Compound & Space group & Case & Theory & Remark & Result & lab value \\
\hline
MoNi$_{3}$Cu$_{4}$ & P$\bar{4}$m2, no. 115 & - & PET-OMat-S (machine-learned potential) & - & VRH shear modulus G 52.63 GPa; isotropic Young's modulus in the Voigt–Reuss–Hill (VRH) scheme 143.5 GPa; second-order elastic constant C$_{11}$ 220.8 GPa; second-order elastic constant C$_{12}$ 142.8 GPa; second-order elastic constant C$_{13}$ 161.8 GPa; second-order elastic constant C$_{33}$ 205.3 GPa & - \\
NaF$_{2}$H & R$\bar{3}$m, no. 166 & - & DFT-PBEsol & without LO-TO splitting & highest Γ-point phonon frequency 1710 cm⁻¹ & highest zone-centre phonon = 1500 cm⁻¹ (A2u, HF2 asymmetric stretch, broad band, vibrational and neutron spectroscopy) \\
HfTa$_{2}$S$_{2}$Se$_{4}$ & P3m1, no. 156 & (0001) biaxial strain, ε = +1.5% & r2SCAN+D3(BJ) & - & out-of-plane strain normal to (0001) -0.341 % & - \\
YNiMn & Pmma, no. 51 & - & PET-OMat-S (machine-learned potential) & - & enthalpy of formation -0.09 eV atom⁻¹ & - \\
Ca$_{2}$TaIr$_{4}$Si$_{3}$ & P$\bar{4}$m2, no. 115 & - & DFT-r2SCAN & - & compression modulus 162 GPa & - \\
PtRu8 & I4/mmm & on the lattice of PtNi8 & DFT-r2SCAN & - & spectral reflectance at 589 nm 76.47 %; refractive index at 589 nm 3.347; extinction coefficient k at 589 nm 6.164; refractive index at 193 nm 0.591; extinction coefficient k at 193 nm 3.070 & - \\
BaSbAs & P21/m & +1% uniaxial strain along [001] & DFT-PBEsol & - & V/N 31.3 Å³/atom & - \\
Pb$_{2}$ZrO$_{2}$Se$_{2}$ & I4/mmm, no. 139 & - & DFT-HSE06 & - & compression modulus 85 GPa & - \\